DFT results

At the DFT (PBEsol) level, iron digermanide (FeGe$_2$) (I4/mcm) (under uniaxial strain of -0.8% in the [001] direction) (remark: without LO-TO splitting) shows a highest optical phonon frequency at Γ of 315 cm⁻¹.
At the DFT (PBEsol) level, Na$_2$TlPO$_4$ (I$\bar{4}$2m) (remark: doubtful; without LO-TO splitting) shows a highest optical phonon frequency at Γ of 956 cm⁻¹.